{"compound": "BaAu2AlSn", "space_group": "P4/nmm", "system": "neutral V_Al center, pure-element reservoirs, 30-atom supercell", "method": "r2SCAN", "formation energy [eV]": 1.20}
{"compound": "InGaAlSb3", "space_group": "Cm", "system": "neutral Ga_In center, pure-element reservoirs, 36-atom supercell", "method": "LDA", "remark": "doubtful: it includes the strain energy of another functional's geometry", "formation energy [eV]": 0.11}
{"compound": "Mo4S3Se2Te3", "space_group": "Pm", "system": "neutral Mo vacancy (next to 4 S and 2 Te), 24-atom cell, from the pure elements", "method": "HSE06", "remark": "doubtful: it includes the strain energy of another functional's geometry", "formation energy [eV]": 5.43}
{"compound": "PtCu3", "space_group": "C2/m", "system": "neutral Cu vacancy (site 3 of 3), 32-atom cell, Cu-rich", "method": "PBEsol", "formation energy [eV]": 1.50}
{"compound": "Ta2WSe2Te4", "space_group": "P3m1", "system": "neutral V_Ta center (site 1 of 2), pure-element reservoirs, 36-atom supercell", "method": "rVV10", "formation energy [eV]": 1.23}
{"compound": "PbSn2Te3", "space_group": "Immm", "system": "neutral Pb_Sn center, pure-element reservoirs, 30-atom supercell", "method": "PET-OMat-S (machine-learned potential)", "formation energy [eV]": -0.23}
{"compound": "Nb2Co3Ag", "space_group": "Ama2", "system": "neutral Nb-on-Ag antisite, 36-atom cell, from the pure elements", "method": "PET-OMat-S (machine-learned potential)", "formation energy [eV]": -1.19}
{"compound": "Ti3Te5", "space_group": "P-1", "system": "neutral Ti vacancy (site 4 of 4), 32-atom cell, Te-rich", "method": "LDA", "remark": "doubtful: it includes the strain energy of another functional's geometry", "formation energy [eV]": 0.56}
{"compound": "La2ScZrAs4", "space_group": "P2/m", "system": "neutral V_Sc center, pure-element reservoirs, 32-atom supercell", "method": "HSE06", "remark": "doubtful: it includes the strain energy of another functional's geometry", "formation energy [eV]": 4.96}
{"compound": "GaBP2", "space_group": "Pm", "system": "neutral Ga_i center, pure-element reservoirs, 24-atom supercell", "method": "HSE06", "remark": "doubtful: it includes the strain energy of another functional's geometry", "formation energy [eV]": 4.83}
{"compound": "PbBiVO5", "space_group": "P-1", "system": "neutral Vac_Bi center, pure-element reservoirs, 32-atom supercell", "method": "HSE06", "formation energy [eV]": 6.57}
{"compound": "Au4Ag3Al", "space_group": "P4/mmm", "system": "neutral V_Au center (13-fold site), pure-element reservoirs, 32-atom supercell", "method": "r2SCAN", "formation energy [eV]": 0.70}
{"compound": "PtPd3Cu3", "space_group": "R-3", "system": "neutral Pd_Pt center, pure-element reservoirs, 28-atom supercell", "method": "MS0", "remark": "doubtful: it includes the strain energy of another functional's geometry", "formation energy [eV]": 0.10}
{"compound": "YNi5B2", "space_group": "Immm", "system": "neutral V_Y center, pure-element reservoirs, 32-atom supercell", "method": "SOGGA11", "remark": "doubtful: it includes the strain energy of another functional's geometry", "formation energy [eV]": 3.83}
{"compound": "Sr4AuZn3", "space_group": "Pmm2", "system": "neutral Zn vacancy (site 3 of 3), 32-atom cell, from the pure elements", "method": "r2SCAN+SOC", "remark": "doubtful: it includes the strain energy of another functional's geometry", "formation energy [eV]": 0.70}
{"compound": "Mo2STe3", "space_group": "P-6m2", "system": "neutral S-on-Mo antisite (site 2 of 3), 36-atom cell, from the pure elements", "method": "MACE-MPA-0 (machine-learned potential)", "remark": "doubtful: it includes the strain energy of another functional's geometry", "formation energy [eV]": 3.87}
{"compound": "YCu2Ga2", "space_group": "I4/mmm", "system": "neutral V_Cu center, pure-element reservoirs, 25-atom supercell", "method": "r2SCAN", "formation energy [eV]": 0.80}
{"compound": "HfPt2NiSi4", "space_group": "Pm", "system": "neutral V_Hf center, pure-element reservoirs, 32-atom supercell", "method": "PBEsol", "formation energy [eV]": 2.35}
{"compound": "Cd4Hg3ZnS8", "space_group": "Pm", "system": "neutral Hg_Cd center (site 3 of 4), pure-element reservoirs, 32-atom supercell", "method": "HSE06", "remark": "doubtful: it includes the strain energy of another functional's geometry", "formation energy [eV]": 1.08}
{"compound": "CaCu2Al2", "space_group": "I4/mmm", "system": "neutral V_Al center (4-fold site), pure-element reservoirs, 30-atom supercell", "method": "MACE-MPA-0 (machine-learned potential)", "formation energy [eV]": 1.47}
{"compound": "SrO4Cl2", "system": "neutral V_Sr center in a sheet, pure-element reservoirs, 28-atom supercell", "method": "SCAN", "remark": "doubtful: it includes the strain energy of another functional's geometry", "formation energy [eV]": 8.97}
{"compound": "CaLaAuGe", "space_group": "F-43m", "system": "neutral Ge_i center, pure-element reservoirs, 32-atom supercell", "method": "r2SCAN+SOC", "remark": "doubtful: it includes the strain energy of another functional's geometry", "formation energy [eV]": 1.59}
{"compound": "Ag4GeSb3Te8", "space_group": "R-3m", "system": "neutral V_Ag center (site 1 of 2), pure-element reservoirs, 32-atom supercell", "method": "r2SCAN+SOC", "remark": "doubtful: it includes the strain energy of another functional's geometry", "formation energy [eV]": 0.10}
{"compound": "Cu7Zn", "space_group": "Fm-3m", "system": "neutral Cu_Zn center, Cu-rich environment, 32 atoms per supercell", "method": "PET-OMat-S (machine-learned potential)", "formation energy [eV]": 0.01}